Formula; Case; Method; Remark; Free-surface segregation energy from a substitutional site in bulk Ag (negative if bound) (solute left where the cleavage finds it) [eV]
Te solute at the Σ5(310)[001] STGB in fcc Ag; one solute atom per 1.07 nm²; DFT (r2SCAN); not checked against measurements; -1.40